First-principles data

Within PET-MAD-S 1.6 (machine-learned potential), orthorhombic AlY3O6 in #36 (pressure: 9 GPa) is found to have an enthalpy relative to the R3 phase of -107.1 meV per atom.